CuMnV2Se7 [C2] | PBEsol | mean density of states in a window of roughly ±0.4 eV centred on EF 0.576 states/eV per atom | spin polarisation in the vicinity of the Fermi level 14.58 % | maximum local spin moment 3.328 μ_B
rhombohedral CdCoO2 [R3m, #160] | LDA (remark: not the ground state) | formation energy -0.9 eV per atom
tetragonal NaCuO [I4/mmm, #139], (001) plane strained biaxially by -1% | PBEsol (remark: doubtful) | hole effective mass (harmonic mean over directions) 3.219 mₑ
tetragonal LaV2F11 [I4/mcm, #140] | PBE+U | net magnetization 0.1 Bohr magnetons per atom